Compound  Symmetry  System  Functional  Remark  Result
Ni4AuAl3 intermetallic  P4/mmm  Pb_Al center (site 1 of 3), 1 of 12 replaced  BLYP  -  density of states within about 0.4 eV of the Fermi level 0.476 states/eV per atom
Mg5CuNi2O8  P4/mmm  -  AM05  -  density of states within about 0.4 eV of the Fermi level 0.328 states/eV per atom; spin polarisation near the Fermi level -7.43 %; largest spin moment on one atom 1.229 μB
Ga5N2P2Sb  R3m  -  DFT (r2SCAN)  doubtful  density of states within about 0.2 eV of the Fermi level 0.160 states/eV per atom
HgZn5Se2Te4  P3  Va_Zn (q = 0) center (next to 1 Se and 3 Te), supercell of 36 atoms  DFT-PBEsol  -  calculated widest gap near the Fermi level 0.520 eV; calculated gap between filled and empty levels 0.000 eV
(010) AgBi2S3F surface  P21/m  d_slab = 7.9 Å  r²SCAN+D4  -  ionization potential 5.35 eV
Mg4NiCu  P4/mcc  (101) surface, 6.0 Å film  TM  -  work function 3.78 eV
Cr6AlP  Pm-3  Cl substituting for P, 1 in 4  MACE-MPA-0 (machine-learned potential)  -  substitution energy 5.12 eV
scandium hafnium nitride ScHfN2  P63/mmc  Va_N (q = 0) center, 32-atom cell, chemical potentials of the pure elements  PET-MAD-S 1.6 (machine-learned potential)  -  defect formation energy 4.16 eV